Crystal; Space group; Case; Theory; Total energy per atom referenced to zero strain [meV per atom]; Uniaxial normal stress (compression negative) [GPa]
Hf1 O8 Ti2 Zr1; Pm, no. 6; under uniaxial strain of +1% in the [001] direction; PBE; 0.217; 0.326
Sr2TiSnO6; I4/m; +0.75% uniaxial strain along [001]; LDA; 0.570; 1.964